Computed values

MgZn7Se8 (space group F-43m), Mg vacancy | HSE06 (remark: further charges may be stable) | (2-/-) defect level above the top of the valence band 0.85 eV | (2-/-) defect level below the bottom of the conduction band 1.64 eV
Nb5Ge3 (space group I4/mcm), (101) surface, ending in half a plane of Nb over Ge | r²SCAN | electron work function 4.03 eV